First-principles data

Al-Mo compound Al5Mo in R-3c, No. 167, defect pair of nitrogen at an interstitial site and a molybdenum vacancy / DFT (r2SCAN) (remark: not checked against measurements; probably only metastable against splitting into two defects) / formation energy above that of the most favorable N site, at the Al-rich extreme where the formation energy of a native defect falls to zero: 0.64 eV / formation energy above that of the most favorable N site, at the Mo-rich extreme where the formation energy of a native defect falls to zero: 3.36 eV / formation energy above that of the most favorable N site, for chemical potentials at the middle of their allowed range: 2.00 eV